- monoclinic (P21/c) Hf0.5Zr0.5O2 with Ho on 18.8% of the cation sites and compensating vacancies on 4.69% of the O sites, stress-free, one quasi-random Hf13Zr13Ho6O61 cell: r2SCAN+rVV10 density 7.972 g/cm³, effective polar phonon frequency 335 cm-1
- solid Al2Co(acac)4(OiPr)4, molecular crystal, space group C2/c, 2 formula units per primitive cell: rev-vdW-DF2 density 1.314 g/cm³, lattice constant along the unique axis 15.042 Å